Computed values

At the r²SCAN+rVV10 level, an ordered GaAs0.4Sb0.6(1 0 0) slab in I-4m2 (8.4 Å thick) shows an IP of 4.75 eV. At the DFT (PBEsol) level, a GaAl2AsSb2(1 0 0) slab in I-4m2 (4.2 Å thick) shows an IP of 5.02 eV. According to HSE03, a Cs2IrFCl5(1 0 0) slab in I4mm (10.7 Å thick) (remark: doubtful: this k-mesh is coarse for a metal) has an IP of 6.82 eV. At the HSE06@PBE level, an Al2PN(0 1 0) slab in Cm (5.2 Å thick) shows an IP of 6.12 eV. According to TASK, a beta-KBH4(0 0 1) slab (9.8 Å thick) has an IP of 7.10 eV. According to rVV10, an atomically thin sheet of Ge2PtS2Te2 in C2/m (2-layer stack) has an IP of 5.81 eV. According to PBEsol+U, a 2H-CuAlO2(10-10) slab (7.4 Å thick) has an IP of 5.13 eV. At the DFT (r2SCAN) level, an atomically thin sheet of GeSb2Te4 (remark: doubtful) shows an IP of 5.24 eV. At the hybrid DFT (HSE06) level, the (110) surface of Cu2HgGeS2Te2 in Fmm2 (8.7 Å film) (remark: doubtful: the cells may differ in a second way, such as a distortion that only some of them made, so their differences needn't come from the stated change) shows an IP of 5.07 eV. At the DFT (PBEsol) level, the (010) surface of Rb4Au2O in C2/m (8.7 Å film) shows an IP of 2.70 eV. At the hybrid DFT (HSE06) level, the (110) surface of KBaHgSb in F-43m (5.8 Å film) shows an IP of 3.27 eV. According to r²SCAN+rVV10, a sheet of Th2S2SeH2 in R-3m (1 layer) has an IP of 7.52 eV. According to DFT (LDA), a BaSO4(0 0 1) slab in Pnma (3.6 Å thick) has an IP of 6.24 eV. At the hybrid DFT (HSE06) level, an ordered Hg0.4Zn0.6Te(0 1 0) slab in Cm (8.8 Å thick) shows an IP of 5.58 eV. According to DFT (PBEsol), a CdCo2F6(11-20) slab in P-31m (10.3 Å thick) has an IP of 5.52 eV. According to DFT (r2SCAN), an ordered Mg0.5Cd0.5O(1 0 0) slab in Pmmn (9.4 Å thick) has an IP of 4.74 eV.